Q: What does r2SCAN give for Pd6Au2In in C2/m?
A: The Im ε_inter at ħω = 0.5 eV is 98, the Im ε_inter at ħω = 0.75 eV is 60, the Im ε_inter at ħω = 1 eV is 46, the Im ε_inter at ħω = 1.25 eV is 33, the Im ε_inter at ħω = 1.5 eV is 26 and the Im ε_inter at ħω = 2 eV is 18.

Q: What does r2SCAN give for Ca2CoRu3B4 in P-4m2?
A: The Im ε_inter at ħω = 3 eV is 8.6 and the Im ε_inter at ħω = 5 eV is 7.9.